Calculated properties

HLE17 predicts that Sc substituting for Ta (site 1 of 2) in Ta3NbW4 [Pmmm] (8.33% Sc) has a density of states within about 0.4 eV of the Fermi energy of 0.843 states/eV per atom. PBEsol gives $\mathrm{Sn_{As}}$ in UCu$_{2}$As$_{2}$ [P$\bar{3}$m1, No. 164] (1 out of 18) a density of states within about 0.4 eV of the Fermi energy of 1.065 states/eV per atom, a spin polarisation of the electronic states near the Fermi level of 84.08 %, a total spin magnetic moment of the cell of 17.02 μ_B and a largest atomic spin magnetic moment of 1.790 μ_B. PBEsol gives $\mathrm{Hf_{Zr}}$ (12-fold site) in Zr$_{3}$Ni$_{4}$Si$_{4}$ [Immm, No. 71] (1 out of 9) a density of states within about 0.4 eV of the Fermi energy of 0.409 states/eV per atom. HSE06 predicts that Al8Cu2MoW [#149] has a density of states within about 0.4 eV of the Fermi energy of 0.432 states/eV per atom. N12 gives Pd8CuIn2 [C2/m] a density of states within about 0.4 eV of the Fermi energy of 0.601 states/eV per atom. vdW-DF-cx predicts that Ni substituting for Cu (8-fold site) in Ag5Cu4 [I4/mmm] (12.5% Ni) has a density of states within about 0.4 eV of the Fermi energy of 0.334 states/eV per atom. LDA gives $\mathrm{Au_{Ni}}$ (next to 4 Fe, 4 Ni and 4 Pt) in MnFe$_{2}$Pt$_{2}$Ni$_{5}$ [P4/mmm, No. 123] (dopant: Au, 20%) a density of states within about 0.4 eV of the Fermi energy of 1.315 states/eV per atom, a spin polarisation of the electronic states near the Fermi level of -15.56 %, a total spin magnetic moment of the cell of 7.833 μ_B and a largest atomic spin magnetic moment of 2.673 μ_B. r²SCAN predicts that $\mathrm{I_{Te}}$ in Cu$_{4}$MnTe$_{4}$ [I$\bar{4}$2m, No. 121] (1 out of 16) has a density of states within about 0.4 eV of the Fermi energy of 0.434 states/eV per atom, a spin polarisation of the electronic states near the Fermi level of 28.38 %, a total spin magnetic moment of the cell of 15.1 μ_B and a largest atomic spin magnetic moment of 4.202 μ_B. r²SCAN predicts that Sr$_{2}$Cu$_{4}$SnGe$_{3}$ [P$\bar{4}$m2, No. 115] has a density of states within about 0.4 eV of the Fermi energy of 0.387 states/eV per atom. r²SCAN gives neutral $\mathrm{Sn_{Ti}}$ in Ti$_{6}$PdSn [Pm$\bar{3}$, No. 200] (32-atom supercell) a density of states within about 0.4 eV of the Fermi energy of 1.077 states/eV per atom. r²SCAN gives $\mathrm{Ti_{Cu}}$ in T′-La$_{2}$CuO$_{4}$ [I4/mmm, No. 139] (1 out of 5) a density of states within about 0.4 eV of the Fermi energy of 0.111 states/eV per atom, a spin polarisation of the electronic states near the Fermi level of 9.90 %, a total spin magnetic moment of the cell of 1.958 μ_B and a largest atomic spin magnetic moment of 0.553 μ_B. r2SCAN+SOC predicts that BaAgAl$_{3}$ [I4mm, No. 107] has a density of states within about 0.4 eV of the Fermi energy of 0.424 states/eV per atom.